- intermetallic Y2NiCu in Fm-3m, #225, (110) face, non-spin-polarized: r2SCAN surface energy γ 1.1 J m⁻²
- intermetallic LaAu in Fm-3m, #225, (311) face: PBE surface energy γ 0.8 J m⁻²
- SrLa2Au3Si3 (strontium lanthanum gold silicide) in P-6m2, #187, (0001) face: PBE surface energy γ 0.9 J m⁻²
- Mg2PoTe in R-3m, (10-14) surface: r2SCAN+rVV10 surface energy γ 0.4 J m⁻²
- intermetallic BaAg in Pnma, #62, (100) face: r2SCAN surface energy γ 0.6 J m⁻²
- As6Hg5In5Se4 in C2, #5, (010) face: PBE surface energy γ 0.1 J m⁻²
- chalcopyrite-type LiN2P, (100) face: r2SCAN surface energy γ 2.3 J m⁻²
- CaAl4 in I4/mmm, (103) surface: PBE surface energy γ 0.7 J m⁻²
- AcPt2Si2 in C2/m, (101) surface: r2SCAN surface energy γ 1.1 J m⁻²
- BrCdI in P-3m1, #164, (10-11) face: r2SCAN+rVV10 surface energy γ 0.2 J m⁻²
- rocksalt InSe, (111) face, same orientation, cut at a different position: PBE surface energy γ 0.1 J m⁻²
- Li2Ca2Ta3O10 in I4/mmm, (001) surface: r2SCAN surface energy γ 0.9 J m⁻²
- Ti5CuSb2 (titanium copper antimonide) in I4/mcm, #140, (101) face: r2SCAN surface energy γ 1.6 J m⁻²
- Cu2ZrGa in Fm-3m, (311) surface: PBE surface energy γ 1.5 J m⁻²
- Ru2ZrSb in I4/mmm, (100) surface: r2SCAN surface energy γ 1.2 J m⁻²
- Be4P6N12Te in I-43m, (321) surface: r2SCAN (remark: may be polar) surface energy γ 2.0 J m⁻²
- CaYPt2 in Fm-3m, (111) surface: r2SCAN surface energy γ 1.1 J m⁻²
- CrGa4 in Im-3m, (110) surface, no spin: r2SCAN+rVV10 surface energy γ 1.8 J m⁻²
- LaMg2Ge2 (lanthanum magnesium germanide) in P4/mmm, #123, (111) face: r2SCAN surface energy γ 0.9 J m⁻²
- AcTc4Si2 (actinium technetium silicide) in Cmmm, #65, (010) face: PBE surface energy γ 1.3 J m⁻²
- LaYNiI in Pnma, (100) surface, another cut, no spin: r2SCAN+rVV10 surface energy γ 0.6 J m⁻²
- CsIrGe (cesium iridium germanide) in I4/mmm, #139, (001) face: r2SCAN surface energy γ 0.0 J m⁻²
- intermetallic ScMo3 in Pm-3n, #223, (210) face: r2SCAN surface energy γ 2.2 J m⁻²
- intermetallic Th2ZrNi4 in Immm, #71, (010) face, non-spin-polarized: PBE surface energy γ 0.8 J m⁻²